Computed values

## α-quartz SiO<sub>2</sub>, sulfur–vacancy complex (S<sub>O</sub>–V<sub>O</sub>), total magnetization (μB): 1 for q = +1, 0 for q = 0, metastable minimum for q = 0
DD-r2SCAN results
remark: one charge is never the lowest (negative U)
(+/0) level relative to the valence band maximum: 6.78 eV
(+/0) level's depth below the conduction band minimum: 3.80 eV